Computed values

| Compound | Symmetry | System | Theory | Density of states within about 0.4 eV of the Fermi level [states/eV per atom] |
|---|---|---|---|---|
| Ru5Rh2Al7 | P2/m | Sn incorporated on the Al sublattice (site 3 of 4), on 1 of 14 sublattice sites | GGA-PBEsol | 0.575 |